Simulation summary

compound & space group & case & theory & remark & result \\
\hline
rhombohedral InGa$_{3}$Al$_{3}$N$_{7}$ & R3m, rhombohedral & neutral missing Ga atom (site 2 of 3), 42-atom host supercell & optB86b-vdW & - & calculated largest energy gap near the Fermi level 0.453 eV; calculated energy separation between the highest filled and lowest empty states 0.016 eV \\
Mg5STe4 & I-4m2 & - & DD-RSH-CAM & - & calculated band gap 3.51 eV \\
monoclinic MgLa$_{2}$TiO$_{6}$ & P2$_{1}$/c, monoclinic & - & ωB97X & - & calculated largest energy gap near the Fermi level 10.01 eV; calculated energy separation between the highest filled and lowest empty states 10.01 eV \\
SrYCuSe3 & P21/m & (010) surface, 8.1 Å film & WC & - & VBM depth below vacuum 4.82 eV \\
monoclinic Ag$_{2}$AlTe$_{3}$ & Cc, monoclinic & (010) facet, thickness t = 19.9 Å & HSE06 & - & calculated band gap 0.00 eV \\
monoclinic lanthanum tantalate & - & Hf atom occupying a La lattice site, substituted fraction x = 1/4 & HSE06 & doubtful: it includes the strain energy of another functional's geometry & substitution energy 2.36 eV \\
orthorhombic Co$_{2}$PtNi$_{2}$Al$_{3}$ & Cmmm, orthorhombic & neutral Ni antisite on the Pt site, 32-atom host supercell & HSE06 & - & average DOS within approximately ±0.4 eV of the Fermi level 0.384 states/eV per atom \\
tetragonal CsGdTe$_{4}$ & P4/nbm, tetragonal & (100) facet, thickness t = 13.5 Å & LDA+U & doubtful: it includes the strain energy of another functional's geometry & surface energy per unit area 0.46 J/m² \\